Calculated properties

We ran r2SCAN on LaNi₂Ge in R-3m, No. 166 and found that its interband ε2 (0.5 eV) is 39, its interband ε2 (0.75 eV) is 29, its interband ε2 (1 eV) is 21, its interband ε2 (1.25 eV) is 19, its interband ε2 (1.5 eV) is 26 and its interband ε2 (2 eV) is 14.
We ran r2SCAN on CaYPt₂ in Amm2, No. 38 and found that its interband ε2 (0.5 eV) is 14, its interband ε2 (0.75 eV) is 18, its interband ε2 (1 eV) is 14, its interband ε2 (1.25 eV) is 14, its interband ε2 (1.5 eV) is 19 and its interband ε2 (2 eV) is 20.
When LaIrGa₆ in P4/mmm, No. 123 is calculated with r2SCAN, the interband ε2 (3 eV) is 16 and the interband ε2 (5 eV) is 9.7.
We ran r2SCAN on PaPd₆Cu in P4/mmm, No. 123 and found that its interband ε2 (0.5 eV) is 30, its interband ε2 (0.75 eV) is 37, its interband ε2 (1 eV) is 27, its interband ε2 (1.25 eV) is 27, its interband ε2 (1.5 eV) is 26 and its interband ε2 (2 eV) is 22.
When Ca₂Ag₂Ga₃ in C2/m, No. 12 is calculated with r2SCAN, the interband ε2 (3 eV) is 7.7 and the interband ε2 (5 eV) is 5.0.
When Ba2Pd4Sn3Ge in P-4m2 is calculated with r2SCAN, the interband ε2 (0.5 eV) is 53, the interband ε2 (0.75 eV) is 62, the interband ε2 (1 eV) is 36, the interband ε2 (1.25 eV) is 25, the interband ε2 (1.5 eV) is 19 and the interband ε2 (2 eV) is 9.6.
When CaYGa in Cmcm, No. 63 is calculated with r2SCAN, the interband ε2 (0.5 eV) is 45, the interband ε2 (0.75 eV) is 35, the interband ε2 (1 eV) is 28, the interband ε2 (1.25 eV) is 18, the interband ε2 (1.5 eV) is 12 and the interband ε2 (2 eV) is 12.
When YAgGa₅ in P4/mmm, No. 123 is calculated with r2SCAN, the interband ε2 (0.5 eV) is 93, the interband ε2 (0.75 eV) is 63, the interband ε2 (1 eV) is 39, the interband ε2 (1.25 eV) is 32, the interband ε2 (1.5 eV) is 30 and the interband ε2 (2 eV) is 28.
We ran r2SCAN+rVV10 on La₃GeSe₂ in Immm, No. 71 and found that its interband ε2 (0.5 eV) is 5.5, its interband ε2 (0.75 eV) is 1.5, its interband ε2 (1 eV) is 2.9, its interband ε2 (1.25 eV) is 6.1, its interband ε2 (1.5 eV) is 7.3 and its interband ε2 (2 eV) is 6.4.
We ran r2SCAN+rVV10 on CaBi₃ in P-1, No. 2 and found that its interband ε2 (0.5 eV) is 42, its interband ε2 (0.75 eV) is 34, its interband ε2 (1 eV) is 36, its interband ε2 (1.25 eV) is 35, its interband ε2 (1.5 eV) is 31 and its interband ε2 (2 eV) is 28.
When NiRhCuSn in F-43m, No. 216 is calculated with r2SCAN, the interband ε2 (3 eV) is 8.6 and the interband ε2 (5 eV) is 6.9.
When ScNiPtZn in I-4m2, No. 119 is calculated with r2SCAN, the interband ε2 (3 eV) is 13 and the interband ε2 (5 eV) is 11.
We ran r2SCAN on Zn₆Ga₁₂Sn in R-3m, No. 166 and found that its interband ε2 (3 eV) is 9.4 and its interband ε2 (5 eV) is 2.3.
When Sr3Ru4Sn4 in I-43m is calculated with r2SCAN, the interband ε2 (3 eV) is 14 and the interband ε2 (5 eV) is 5.7.
We ran r2SCAN on MnFe in P4/nmm, No. 129 and found that its interband ε2 (3 eV) is 12 and its interband ε2 (5 eV) is 6.6.
We ran r2SCAN on YbPtGe in Pnma and found that its interband ε2 (0.5 eV) is 77, its interband ε2 (0.75 eV) is 54, its interband ε2 (1 eV) is 42, its interband ε2 (1.25 eV) is 21, its interband ε2 (1.5 eV) is 13 and its interband ε2 (2 eV) is 12.
We ran r2SCAN on YRh2In in Fm-3m and found that its interband ε2 (0.5 eV) is 60, its interband ε2 (0.75 eV) is 51, its interband ε2 (1 eV) is 44, its interband ε2 (1.25 eV) is 38, its interband ε2 (1.5 eV) is 26 and its interband ε2 (2 eV) is 12.
When Hf2RuZn in P4/mmm is calculated with r2SCAN, the interband ε2 (0.5 eV) is 8.3, the interband ε2 (0.75 eV) is 27, the interband ε2 (1 eV) is 34, the interband ε2 (1.25 eV) is 41, the interband ε2 (1.5 eV) is 32 and the interband ε2 (2 eV) is 24.
We ran r2SCAN on TaW3 in Immm and found that its interband ε2 (3 eV) is 19 and its interband ε2 (5 eV) is 19.
We ran r2SCAN on Sr₂Y₂Sn₂S in I4/mmm, No. 139 and found that its interband ε2 (0.5 eV) is 11, its interband ε2 (0.75 eV) is 5.2, its interband ε2 (1 eV) is 13, its interband ε2 (1.25 eV) is 14, its interband ε2 (1.5 eV) is 14 and its interband ε2 (2 eV) is 13.
We ran r2SCAN on CaCuP in P63/mmc and found that its interband ε2 (0.5 eV) is 0.01, its interband ε2 (0.75 eV) is 0.01, its interband ε2 (1 eV) is 0.00, its interband ε2 (1.25 eV) is 0.02, its interband ε2 (1.5 eV) is 0.10 and its interband ε2 (2 eV) is 10.
We ran r2SCAN on Nb₂C (diniobium carbide) in Pnnm, No. 58 and found that its interband ε2 (3 eV) is 17 and its interband ε2 (5 eV) is 12.
We ran r2SCAN+rVV10 on AuTe2I in Pmma and found that its interband ε2 (3 eV) is 8.8 and its interband ε2 (5 eV) is 6.3.
When AuSb in Cmcm is calculated with r2SCAN+rVV10, the interband ε2 (0.5 eV) is 60, the interband ε2 (0.75 eV) is 43, the interband ε2 (1 eV) is 37, the interband ε2 (1.25 eV) is 29, the interband ε2 (1.5 eV) is 23 and the interband ε2 (2 eV) is 16.